Computed values

According to r²SCAN+rVV10, Fm-3m NaF(100) on Ia-3 AgSbF6(100) has a work of separation (WoS) of 0.411 J/m², a shortest interatomic distance across the interface of 2.30 Å and an interface dipole of -0.371 eV.
At the r²SCAN+rVV10 level, Pnma Sn2S3(001) on Fm-3m ZrO2(111) shows a work of separation (WoS) of 0.411 J/m², a shortest interatomic distance across the interface of 2.33 Å and an interface dipole of 0.507 eV.
At the r2SCAN meta-GGA level, the IrGe/InP(110) interface shows an areal energy density of the interface of 0.826 J/m².
According to r2SCAN meta-GGA, HfZr2N (Cmc21) has an elastic shear modulus of 78 GPa and a modulus of elasticity of 198 GPa.
At the r²SCAN+rVV10 level, Sb(0001) deposited on Si-terminated Ti3SiC2(0001) (312 MAX structure) shows an interfacial cleavage energy of 0.760 J/m², a wetting angle θ of 0 deg and an equilibrium interfacial distance d_0 of 2.27 Å.
According to r²SCAN+rVV10 with HSE06 band edges, P63/mmc Dy(10-10) on P4/nmm CaHCl(001) (remark: this method failed a lab check: a barrier's change between two metals on one substrate; 4f levels left out) has an electron barrier height of 0.635 eV and a hole barrier height of 4.29 eV.
At the r²SCAN+rVV10 with HSE06 band edges level, P63mc MgTe(10-10) on R-3 CaPdF6(12-32) shows a valence band lineup (MgTe measured from CaPdF6) of 2.50 eV and a conduction band lineup (MgTe measured from CaPdF6) of 1.17 eV.
According to r²SCAN+rVV10, cubic InP(110) with a monoclinic BiScO3(010) overlayer has a work of separation (WoS) of 0.965 J/m², a shortest interatomic distance across the interface of 2.11 Å and an interface dipole of -1.19 eV.
According to r²SCAN with HSE06 band edges, the PtSi/GaP(110) interface (remark: this method failed a lab check: a barrier's change between two contacts on one III–V crystal; this method failed a lab check: a barrier's change between two nitrides or other such compounds on Si or Ge) has an electron barrier height of 1.53 eV and a hole barrier height of 0.708 eV.
At the r²SCAN+rVV10 with HSE06 band edges level, cubic InP(100)/tetragonal Hg2GeSe4(001) shows a valence band lineup (InP measured from Hg2GeSe4) of 1.12 eV and a conduction band lineup (InP measured from Hg2GeSe4) of 1.38 eV.
At the r²SCAN with HSE06 band edges level, the Er/SiGe(110) interface (remark: this method failed a lab check: a barrier's change between two contacts on one III–V crystal; this method failed a lab check: a barrier's change between two nitrides or other such compounds on Si or Ge; 4f levels left out) shows an electron barrier height of 0.529 eV and a hole barrier height of 0.505 eV.
At the r²SCAN+rVV10 with HSE06 band edges level, rhombohedral TlSbTe2(10-14)/cubic BaSnO3(100) shows a valence band lineup (TlSbTe2 measured from BaSnO3) of 2.59 eV and a conduction band lineup (TlSbTe2 measured from BaSnO3) of 0.118 eV.